Computed values

When trigonal Cd2 Mg4 S5 Se1 in P3m1 (strained +3% in shear between [11-20] and [0001]) is calculated with PET-MAD-S 1.6 (machine-learned potential), the strain energy E_s is 1.225 meV/atom and the tangential stress is 0.514 GPa.

When trigonal Hf1 S2 Sn1 Te2 in P-3m1 (+1% equibiaxial strain in (0001)) is calculated with rev-vdW-DF2 (remark: doubtful), the strain energy E_s is 1.647 meV/atom.

When orthorhombic SiS2 (+2% strain along the [001] axis, no transverse cell relaxation) is calculated with r²SCAN+D3(BJ), the strain energy E_s is 4.033 meV/atom and the tension-positive uniaxial stress is 2.769 GPa.

We ran PET-OMAD-S+D3(BJ) (machine-learned potential) on tetragonal Br1 Cl14 P3 in I4/m (uniaxially strained by -2% along [110]) and found that its strain energy E_s is 0.236 meV/atom and its tension-positive uniaxial stress is -0.149 GPa.

When rhombohedral Y-Zr-Rh compound Y2Zr2Rh3 in R-3m (+0.5% equibiaxial strain in (0001)) is calculated with PET-OMat-S (machine-learned potential), the strain energy E_s is 0.480 meV/atom and the average in-plane stress (tensile positive) is 0.719 GPa.

When trigonal Au-Cu compound Au3Cu2 in P-3m1 (uniaxially strained by +1.2% along [11-20]) is calculated with BEEF-vdW (remark: doubtful), the strain energy E_s is -0.034 meV/atom.

We ran MACE-MPA-0 (machine-learned potential) on cubic potassium tantalum bromide K2TaBr6 in Fm-3m (uniaxially strained by +2.4% along [110]) and found that its strain energy E_s is 0.506 meV/atom and its tension-positive uniaxial stress is 0.187 GPa.

When cubic Nb-Co-Cu compound NbCoCu4 in F-43m (-1.5% equibiaxial strain in (001)) is calculated with SevenNet-l3i5 (machine-learned potential), the strain energy E_s is 4.934 meV/atom and the average in-plane stress (tensile positive) is -4.309 GPa.

When NbP2 in C2/m (-2% biaxial strain in the (010) plane) is calculated with SG4, the strain energy E_s is 17.46 meV/atom and the average in-plane stress (tensile positive) is -9.014 GPa.

We ran r²SCAN+rVV10 on monoclinic Ge2 Se1 Sn2 Te3 in Pm (+1.6% strain along the [010] axis, no transverse cell relaxation) and found that its strain energy E_s is 1.454 meV/atom and its tension-positive uniaxial stress is 1.079 GPa.

When orthorhombic lanthanum yttrium bismuth telluride La2YBiTe2 in Imm2 (uniaxially strained by +1.2% along [001]) is calculated with PET-OMat-S (machine-learned potential), the strain energy E_s is 0.586 meV/atom and the tension-positive uniaxial stress is 0.465 GPa.

We ran r²SCAN on trigonal Ga6 N1 P5 in P3m1 (under biaxial strain of +1% in the (0001) plane, other dimensions fixed) and found that its strain energy E_s is 2.622 meV/atom and its average in-plane stress (tensile positive) is 2.227 GPa.

We ran rev-vdW-DF2 on rhombohedral Br2 H6 S1 Se1 in R3m (-0.5% equibiaxial strain in (0001)) and found that its strain energy E_s is 0.082 meV/atom and its average in-plane stress (tensile positive) is -0.151 GPa.

We ran SevenNet-l3i5 (machine-learned potential) on Sc4P2SbAsO16 in Immm (+1.2% uniaxial strain along [010]) and found that its strain energy E_s is 1.511 meV/atom and its tension-positive uniaxial stress is 3.715 GPa.

When monoclinic W-Mo compound W5Mo7 in P2/m (+1% equibiaxial strain in (001)) is calculated with PET-OMat-S (machine-learned potential), the strain energy E_s is 4.419 meV/atom and the average in-plane stress (tensile positive) is 4.396 GPa.

When tetragonal Ir-Co compound Ir3Co in I4/mmm (uniaxially strained by +2% along [001]) is calculated with LDA (remark: doubtful), the strain energy E_s is 7.430 meV/atom and the tension-positive uniaxial stress is 9.108 GPa.

We ran HSEsol+SOC on hexagonal francium zinc cadmium arsenide Fr2ZnCdAs2 in P-6m2 (+1% equibiaxial strain in (0001)) and found that its strain energy E_s is 2.138 meV/atom and its average in-plane stress (tensile positive) is 1.024 GPa.

We ran MACE-MPA-0 (machine-learned potential) on trigonal indium manganese vanadium fluoride InMnVF6 in P312 (-3.6% strain along the [11-20] axis, no transverse cell relaxation) and found that its strain energy E_s is 5.538 meV/atom and its tension-positive uniaxial stress is -2.726 GPa.

We ran r²SCAN+rVV10 on TiNi5Cu2 in I4/mmm (+1.6% biaxial strain in the (001) plane) and found that its strain energy E_s is 2.654 meV/atom and its average in-plane stress (tensile positive) is 2.344 GPa.

When Ge4SeTe3 in Cm (-3.6% biaxial strain in the (001) plane) is calculated with PET-OMAD-S (machine-learned potential), the strain energy E_s is 8.716 meV/atom and the average in-plane stress (tensile positive) is -1.461 GPa.

When cubic Rh-Ga compound RhGa in P2_13 (under biaxial strain of +2% in the (001) plane, other dimensions fixed) is calculated with PET-MAD-S 1.6 (machine-learned potential), the strain energy E_s is 11.86 meV/atom and the average in-plane stress (tensile positive) is 6.429 GPa.

We ran N12 on orthorhombic Ga4 In1 P3 Sb2 in Imm2 (uniaxially strained by +1.6% along [001]) and found that its strain energy E_s is 1.377 meV/atom and its tension-positive uniaxial stress is 1.226 GPa.

When Sr6Ca6SnSi5 in P-6 (-1.5% biaxial strain in the (0001) plane) is calculated with r²SCAN, the strain energy E_s is 3.796 meV/atom and the average in-plane stress (tensile positive) is -1.265 GPa.

We ran PET-OMAD-S (machine-learned potential) on A15 V3Si in Pm-3n (uniaxially strained by +1.5% along [111]) and found that its strain energy E_s is 1.856 meV/atom and its tension-positive uniaxial stress is 3.175 GPa.

We ran r²SCAN on tetragonal lead tin selenide Pb3Sn2Se5 in I4/mmm (-0.5% equibiaxial strain in (001)) and found that its strain energy E_s is 0.683 meV/atom and its average in-plane stress (tensile positive) is -0.702 GPa.

We ran PET-OMat-S (machine-learned potential) on Ta2W4Mo in R-3m (+2.4% uniaxial strain along [0001], other dimensions held) and found that its strain energy E_s is 10.68 meV/atom and its tension-positive uniaxial stress is 8.326 GPa.

We ran PET-OMAD-S (machine-learned potential) on tetragonal Sr-Zn compound Sr4Zn in I4/mmm (under biaxial strain of +2.4% in the (100) plane, other dimensions fixed) and found that its strain energy E_s is 5.636 meV/atom and its average in-plane stress (tensile positive) is 0.860 GPa.

When ZrTi2VC4 in C2/m (-3.6% biaxial strain in the (001) plane) is calculated with GGA-PBEsol, the strain energy E_s is 53.19 meV/atom and the average in-plane stress (tensile positive) is -23.96 GPa.

When tetragonal vanadium cobalt antimonide V4Co5Sb5 in I-4 (-1% equibiaxial strain in (100)) is calculated with GGA-PBEsol, the strain energy E_s is 2.878 meV/atom and the average in-plane stress (tensile positive) is -2.787 GPa.

When monoclinic C3 Si2 in C2/m (uniaxially strained by +2% along [100]) is calculated with PET-MAD-S 1.6+D3(BJ) (machine-learned potential), the strain energy E_s is 4.822 meV/atom and the tension-positive uniaxial stress is 7.521 GPa.

We ran SevenNet-l3i5+D3(BJ) (machine-learned potential) on Ti3InN in Pm-3m (-0.8% uniaxial strain along [001]) and found that its strain energy E_s is 0.554 meV/atom and its tension-positive uniaxial stress is -1.565 GPa.

When hexagonal P1 Sb2 Sr3 in P-62m (strained +2.4% in shear between [1-100] and [11-20]) is calculated with GGA-PBEsol, the strain energy E_s is 0.983 meV/atom and the tangential stress is 0.402 GPa.